When Mg<sub>2</sub>HfSn<sub>3</sub>I<sub>14</sub> (P1) is calculated with hybrid DFT (HSE06), the E<sub>f</sub> is -0.85 eV/atom. When Au<sub>3</sub>Zn (Cmce) is calculated with DFT (r2SCAN), the E<sub>f</sub> is -0.15 eV/atom. We ran DFT (r2SCAN) on Ba<sub>4</sub>Hf<sub>2</sub>C<sub>2</sub>O<sub>7</sub> (P4/mmm) and found that its E<sub>f</sub> is -2.78 eV/atom. When Mn4Sc3HfTi8O24 (R3) is calculated with DFT (r2SCAN), the E<sub>f</sub> is -3.11 eV/atom.